Computed values

Formula; Symmetry; Method; Volume-normalized absorption cross section of a small nanosphere in water (400–700 nm) [μm²/μm³]; Volume-normalized absorption cross section of a small nanosphere in water (700–1350 nm) [μm²/μm³]
monoclinic La6Si2Te3Se; #12; r2SCAN+rVV10; 14; 8.3